Simulation summary

When CuPt-ordered GaAs0.5P0.5(01-18) surface (R3m, no. 160) (Ga2AsP termination above Ga2AsP) is calculated with r²SCAN, the mean surface energy γ is 0.80 J/m^2, the energy of the lowest unoccupied surface state below the CBM is 0.31 eV and the average of the principal surface stresses (mean of both faces, tension positive) is 0.6 N/m.

When the (010) surface of NbVW2S8 (Pmm2) (ending in 2 S over VW and, on the other side, ending in 2 S over NbW) is calculated with r²SCAN+rVV10, the mean surface energy γ is 0.20 J/m^2, the work of cleavage is 25.2 meV/Å² and the average of the principal surface stresses (mean of both faces, tension positive) is 0.0 N/m.

When the (111) surface of PbSe2 (Pa-3) (ending in half a plane of Pb over Se) is calculated with r²SCAN+rVV10, the mean surface energy γ is 0.43 J/m^2, the energy of the lowest unoccupied surface state below the CBM is 0.20 eV and the average of the principal surface stresses (mean of both faces, tension positive) is 0.4 N/m.

We ran r²SCAN on the (101) surface of HoZn2 (Imma) (ending in Ho over Ho and, on the other side, ending in 2 Zn over 2 Zn) and found that its mean surface energy γ is 1.51 J/m^2 and its average of the principal surface stresses (mean of both faces, tension positive) is 0.2 N/m.

When Pt2RhSb(101) surface (P4/mmm, no. 123) (PtRh termination above PtSb and, on the other side, PtSb termination above PtRh) is calculated with r²SCAN, the mean surface energy γ is 1.26 J/m^2 and the average of the principal surface stresses (mean of both faces, tension positive) is 1.8 N/m.

We ran r²SCAN on YCo2Ge2(001) surface (I4/mmm, no. 139) (Ge termination above 2 Co and, on the other side, Y termination above Ge) and found that its mean surface energy γ is 1.45 J/m^2 and its average of the principal surface stresses (mean of both faces, tension positive) is 0.3 N/m.

When Sc3Zn3O(100) surface (Fd-3m, no. 227) (4 Sc termination above Sc and, on the other side, Sc termination above 2 Zn) is calculated with r²SCAN, the mean surface energy γ is 1.65 J/m^2 and the average of the principal surface stresses (mean of both faces, tension positive) is 1.3 N/m.

We ran r²SCAN on the (001) surface of Co7Al12 (P-1) (ending in Al over Co and, on the other side, ending in Al over 2 Al) and found that its mean surface energy γ is 2.04 J/m^2 and its average of the principal surface stresses (mean of both faces, tension positive) is 1.4 N/m.

When EuAg5(10-10) surface (P6/mmm, no. 191) (half a layer of Ag termination above 2 Ag and, on the other side, half a layer of Ag termination above EuAg) is calculated with r²SCAN, the mean surface energy γ is 0.90 J/m^2 and the average of the principal surface stresses (mean of both faces, tension positive) is 0.6 N/m.

We ran r²SCAN on the (010) surface of Ba2Fe2N3 (Cmce) (ending in N over Ba and, on the other side, ending in Ba over Fe) and found that its mean surface energy γ is 0.88 J/m^2 and its average of the principal surface stresses (mean of both faces, tension positive) is 0.2 N/m.

When Ag2CuSnSe4(001) surface (I-4, no. 82) (AgCu termination above 2 Se and, on the other side, 2 Se termination above AgSn) is calculated with r²SCAN+rVV10, the mean surface energy γ is 0.54 J/m^2 and the average of the principal surface stresses (mean of both faces, tension positive) is 0.4 N/m.

We ran r²SCAN on the (100) surface of CrB4 (Pnnm) (ending in B over B and B and, on the other side, ending in Cr over B) and found that its mean surface energy γ is 3.94 J/m^2 and its average of the principal surface stresses (mean of both faces, tension positive) is 0.1 N/m.

We ran r²SCAN+U on Na2MnGeO4(011) surface (Pc, no. 7) (half a layer of Na termination above O and, on the other side, half a layer of Na termination above Na and O) and found that its mean surface energy γ is 0.78 J/m^2, its energy of filled surface states above the top of the valence band is 0.31 eV and its average of the principal surface stresses (mean of both faces, tension positive) is 0.2 N/m.

When the (110) facet of famatinite (Cu3SbS4) (half a layer of S termination above 2 Cu and, on the other side, half a layer of S termination above CuSbS2) is calculated with r²SCAN, the mean surface energy γ is 0.41 J/m^2 and the average of the principal surface stresses (mean of both faces, tension positive) is 0.5 N/m.

We ran r²SCAN on YMgTl(10-10) surface (P-62m, no. 189) (YMgTl termination above Mg and, on the other side, Mg termination above Tl) and found that its mean surface energy γ is 1.19 J/m^2 and its average of the principal surface stresses (mean of both faces, tension positive) is 0.7 N/m.

When ZnInGeAs3(001) surface (Cm, no. 8) (As termination above In and, on the other side, Zn termination above As) is calculated with r²SCAN+rVV10, the mean surface energy γ is 0.99 J/m^2 and the average of the principal surface stresses (mean of both faces, tension positive) is -0.5 N/m.

We ran r²SCAN on the (010) surface of MgHf2In3 (Cmmm) (ending in MgIn over Hf and, on the other side, ending in Hf over In) and found that its mean surface energy γ is 1.15 J/m^2 and its average of the principal surface stresses (mean of both faces, tension positive) is 2.4 N/m.

We ran r²SCAN on Sc6FeSb2(11-20) surface (P-62m, no. 189) (2 Sc termination above FeSb2 and, on the other side, Sc termination above 2 Sc) and found that its mean surface energy γ is 1.10 J/m^2 and its average of the principal surface stresses (mean of both faces, tension positive) is 1.0 N/m.

When L12 Cu3Al(110) surface (2 Cu termination above CuAl and, on the other side, CuAl termination above 2 Cu) is calculated with r²SCAN, the mean surface energy γ is 1.81 J/m^2 and the average of the principal surface stresses (mean of both faces, tension positive) is 1.4 N/m.

When Y8CuAl3(0001) surface (P63mc, no. 186) (half a layer of Y termination above 3 Y and 3 Al and, on the other side, half a layer of Y termination above Y) is calculated with r²SCAN, the mean surface energy γ is 1.24 J/m^2 and the average of the principal surface stresses (mean of both faces, tension positive) is 1.1 N/m.

When the (100) surface of CdSc2Se4 (Fd-3m) (ending in half a plane of Cd over 2 Se) is calculated with r²SCAN+rVV10, the mean surface energy γ is 0.66 J/m^2, the energy of filled surface states above the top of the valence band is 0.20 eV and the average of the principal surface stresses (mean of both faces, tension positive) is 0.1 N/m.

We ran r²SCAN on the (001) surface of TaNb3Ru4 (P4/mmm) (ending in Ru over Nb and, on the other side, ending in Nb over Ru and Ta) and found that its mean surface energy γ is 2.78 J/m^2 and its average of the principal surface stresses (mean of both faces, tension positive) is 1.6 N/m.

We ran r²SCAN on Y4Ni6Al23(20-1) surface (C2/m, no. 12) (Al termination above Al and Al and, on the other side, Al termination above YNi) and found that its mean surface energy γ is 1.62 J/m^2 and its average of the principal surface stresses (mean of both faces, tension positive) is 1.4 N/m.

When LaCo5(011) surface (Imma, no. 74) (La termination above 2 Co and, on the other side, Co termination above Co and 4 Co) is calculated with r²SCAN, the mean surface energy γ is 1.56 J/m^2 and the average of the principal surface stresses (mean of both faces, tension positive) is 2.4 N/m.

When Mg2Ni3Si(10-11) surface (R-3m, no. 166) (Mg termination above Ni and, on the other side, Ni2Si termination above Mg) is calculated with r²SCAN, the mean surface energy γ is 1.89 J/m^2 and the average of the principal surface stresses (mean of both faces, tension positive) is 1.0 N/m.

When Na4AuTl(010) surface (Fmmm, no. 69) (3 Na termination above 2 Au and, on the other side, Na2Tl2 termination above 3 Na) is calculated with r²SCAN, the mean surface energy γ is 0.45 J/m^2 and the average of the principal surface stresses (mean of both faces, tension positive) is -0.1 N/m.

When Gd5In3O(101) surface (I4/mcm, no. 140) (half a layer of In termination above Gd and, on the other side, half a layer of In termination above 3 Gd) is calculated with r²SCAN, the mean surface energy γ is 1.10 J/m^2 and the average of the principal surface stresses (mean of both faces, tension positive) is 0.3 N/m.

We ran r²SCAN on LaPtGa2Ge(001) surface (I4mm, no. 107) (La termination above Ge and, on the other side, Pt termination above 2 Ga) and found that its mean surface energy γ is 1.44 J/m^2 and its average of the principal surface stresses (mean of both faces, tension positive) is -0.1 N/m.

When the (101) surface of La4HfN5 (I4) (ending in La over N, La, N and Hf and, on the other side, ending in N over La) is calculated with r²SCAN, the mean surface energy γ is 1.02 J/m^2 and the average of the principal surface stresses (mean of both faces, tension positive) is 1.4 N/m.

When L21 Pd2ZrAl(111) surface (Pd termination above Al and, on the other side, Zr termination above Pd) is calculated with r²SCAN, the mean surface energy γ is 1.79 J/m^2 and the average of the principal surface stresses (mean of both faces, tension positive) is 3.3 N/m.

We ran r²SCAN on La2MgCu2(110) surface (P4/mbm, no. 127) (La termination above 2 Mg and, on the other side, Cu termination above La2Cu2) and found that its mean surface energy γ is 1.03 J/m^2 and its average of the principal surface stresses (mean of both faces, tension positive) is 0.2 N/m.

We ran r²SCAN on Ba2Al7Si(100) surface (P-4m2, no. 115) (BaAl3Si termination above BaAl4 and, on the other side, BaAl4 termination above BaAl3Si) and found that its mean surface energy γ is 0.77 J/m^2 and its average of the principal surface stresses (mean of both faces, tension positive) is 0.9 N/m.